Computed values

## α-quartz silica (P3221, trigonal), vacancy–B defect pair (V_{O}–B_{Si}), charge +1, C1 symmetry, local vibrational mode: the highest of 4, mainly a stretch of O-B
RPBE at r2SCAN's lattice results
remark: its lab check passed, but had no case like this
harmonic vibrational wavenumber: 1344 cm^-1

## bare Si(001)-2×1, band of the twist of SiH2 bonded to C and Si (mixed with the rock of CH3 bonded to Si; one mode per cell) at the reacting site after the step SiH3CH3(g) → SiH2CH3* + H* (at the two atoms of one dimer (bare Si and bare Si)), slab model with a cell area of 2.4 nm²
GGA-PBEsol results
remark: the product may have lower forms
ω_harm: 578 cm^-1

## beta-silicon nitride, Hf–B defect pair (Hf_{Si}–B_{Si}), charge -1, C1 but nearly Cs symmetry, local vibrational mode: the 3rd highest of 3, in a phonon gap
HSE06 at r2SCAN's lattice results
remark: its lab check passed, but had no case like this; may lie within the host's longitudinal optical band
harmonic vibrational wavenumber: 776 cm^-1